At the r2SCAN molecular dynamics level, one impact of a neutral 50 eV Ar atom on rearranged amorphous Si3N4 with F and NH (30° off-normal incidence, trajectory 1.59 Å from H 1.0 Å beneath the top and 1.66 Å from N 1.8 Å beneath the top, 0 K substrate, depths referenced to the uppermost host atom, positive downward, negative above it) (remark: one trajectory, not a mean; a learned potential made the glass) shows a kinetic energy (KE) of the substrate atoms at a simulation time of 27.5 fs of 6.62 eV, a kinetic energy (KE) of the substrate atoms at a simulation time of 28.8 fs of 8.50 eV, a kinetic energy (KE) of the substrate atoms at a simulation time of 101.9 fs of 10.14 eV, a kinetic energy (KE) of the substrate atoms at a simulation time of 247.8 fs of 7.50 eV, a kinetic energy (KE) of the substrate atoms at a simulation time of 369.3 fs of 4.47 eV and a kinetic energy (KE) of the substrate atoms at a simulation time of 531.3 fs of 2.74 eV.